Computed values

When the reaction N-AlMe(OiPr)* + H → N-AlMe(OCMe2)* + H2 (hydrogen abstraction by a radical; following N-H* + AlMe2(OiPr) → N-AlMe(OiPr)* + CH4; the grafted Al is bonded to one N and one NH2 of the surface) on AlN(10-10) with full NH2 coverage of the surface Al sites and full H coverage of the surface N sites (one per site) (0.93 nm² cell) is calculated with r2SCAN+rVV10 (remark: not checked against measurements), the energy of reaction between isolated reactants and isolated products is -0.65 eV, the reaction energy to the adsorbed product state, referenced to the separated reactants, before desorption is -0.72 eV and the desorption energy of the gaseous product is 0.07 eV. When splitting of molecularly adsorbed O2 into 2 O adatoms on Al/Ir-terminated IrAl(110) is calculated with optB88-vdW//rev-vdW-DF2 (remark: not checked against measurements), the ΔE_r (each adsorbed species calculated separately) is -4.44 eV. We ran rev-vdW-DF2//r2SCAN+rVV10 on the reaction MoF6 → MoF4* + F* + F* on bare W(110) (1.13 nm² cell) (remark: not checked against measurements) and found that its energy of the adsorbed products relative to the separated reactants, with surface annealing is -5.05 eV. When the reaction O-H* + MoO2Br2 → O-MoO2Br* + HBr on amorphous HfO2 with 6.7 OH per nm² (1.19 nm² cell) is calculated with r2SCAN+rVV10 (remark: not checked against measurements; one patch of a glass that a learned potential made), the ΔE_r for forming the adsorbed products from the non-interacting reactants is -1.43 eV, the ΔE, separated reactants → separated products is -1.15 eV and the desorption energy of the gaseous by-product is 0.28 eV. When the reaction CoCp(CO)2* → CoCp(CO)* + CO* on Al/Co-terminated CoAl(110) is calculated with r2SCAN+rVV10//rev-vdW-DF2 (remark: this method puts whole depositions too far uphill; the program warned about an electronic state; the slab's lower magnetic state isn't used), the ΔE_r (each adsorbed species calculated separately) is -0.96 eV. When *Hf(NH)I → *HfNI + *H on the Hf/N-terminated HfN(100) facet is calculated with rev-vdW-DF2 (remark: this method puts whole depositions too far uphill; the program warned about an electronic state), the ΔE_r (each adsorbed species calculated separately) is 0.46 eV. We ran rev-vdW-DF2 on r2SCAN+rVV10 geometries on the reaction Si-N + H2O → Si-OH + H-N of one molecule with one Si-N bond in a-SiCN:H with 39 at.% H (modeled as Si36N22C28H54) (at one 1.77 Å bond picked for a low transition state, with the attacked Si bonded to 2 N and 2 C, and the leaving N to 1 H and 2 Si at angles of 116° and 118° to the bond) (remark: the same calculation in r2SCAN+rVV10 missed its lab check on reaction energies; the glass is a bond-switching model) and found that its Δ_rE relative to the infinitely separated molecule and glass, negative if exoergic is -0.86 eV. We ran optB88-vdW//rev-vdW-DF2 on the dissociation of SiI3N(C(CH3)(NCH(CH3)2))(CH(CH3)2)* into SiI2N(C(CH3)(NCH(CH3)2))(CH(CH3)2)* and I* on Ni-terminated δ-Ni2Si(100) (b < a < c setting) (remark: not checked against measurements; a lower, chelated state may have been missed) and found that its ΔE_r (each adsorbed species calculated separately) is -1.95 eV. When the reaction SiH2I2* → SiH2I* + I* on Si-terminated tetragonal MoSi2(112) precovered with 12.1 O per nm² (1.24 nm² cell) is calculated with RPBE//rev-vdW-DF2 (remark: not checked against measurements; the surface itself rearranges; the layer has a lower arrangement that the search missed; may include a further rebuilding of the surface), the ΔE_r (each adsorbed species calculated separately) is 0.02 eV. When *NBN → *BN + *N over Ir(211) is calculated with optB88-vdW//rev-vdW-DF2 (remark: not checked against measurements), the ΔE_r (each adsorbed species calculated separately) is -1.03 eV. We ran rev-vdW-DF2 on the bond scission of adsorbed SiClCH3 that gives CH3* and SiCl* on the Si-terminated (111) surface of NiSi2 (remark: not checked against measurements) and found that its ΔE_r (each adsorbed species calculated separately) is -0.17 eV. We ran optB88-vdW//rev-vdW-DF2 on the surface reaction MoO2(NH3)Cl(ads) → MoO2(HCl)(NH2)(ads) on Mo/N-terminated β-Mo2N(001) (remark: this method puts whole depositions too far uphill; a bond is so stretched that an adsorbate may be little more than its pieces) and found that its ΔE_r (each adsorbed species calculated separately) is 1.49 eV.